First-principles data

RPBE on rescaled r2SCAN geometries gives P migration by the interstitial mechanism in NiSi (space group Pnma) (at rest P takes a site of Ni and pushes that atom out) (remark: not checked against measurements; reaching this path from the most stable site may cost more) a migration energy Em along [010] excluding zero-point energy of 1.45 eV and a diffusion barrier along [010] with r2SCAN zero-point correction of 1.44 eV.
r2SCAN predicts that fluorine hopping between interstitial positions in TiSi (titanium silicide) (space group Pnma, #62) (remark: not checked against measurements) has a migration energy Em along [010] excluding zero-point energy of 0.79 eV and a migration energy Em along [010] including zero-point energy of 0.78 eV.
RPBE on rescaled r2SCAN geometries predicts that carbon hopping between interstitial positions in Ni2Si (nickel silicide) (space group Pnma, #62) (remark: not checked against measurements) has a migration energy Em along [010] excluding zero-point energy of 0.83 eV and a diffusion barrier along [010] with r2SCAN zero-point correction of 0.79 eV.
PBEsol on rescaled r2SCAN geometries gives nitrogen hopping between interstitial positions in RhSi (rhodium silicide) (space group Pnma, #62) (remark: not checked against measurements) a migration energy Em along [010] excluding zero-point energy of 0.88 eV and a diffusion barrier along [010] with r2SCAN zero-point correction of 0.84 eV.